Calculations on In substituting for Si in LaAu6Si2 (P4/mmm) (1 in 8) with HSE06 yield a substitution energy E_sub of 0.45 eV. With r2SCAN-L, we obtain for a substitutional palladium impurity at the cobalt site (Pd_Co) in orthorhombic Al1 Co1 La1 (Pbcm) (1 in 8) (remark: doubtful: it includes the strain energy of another functional's geometry) a substitution energy E_sub of -1.22 eV. With BEEF-vdW, we obtain for a substitutional bismuth impurity at the vanadium site (Bi_V) in cubic Co3 V1 (Pm-3m) (1 in 8) a substitution energy E_sub of 2.84 eV. With vdW-DF2, we obtain for a substitutional gallium impurity at the gold site (Ga_Au) in orthorhombic Au1 Ba2 Zn3 (Fmmm) (1 in 4) (remark: doubtful: it includes the strain energy of another functional's geometry) a substitution energy E_sub of 0.91 eV.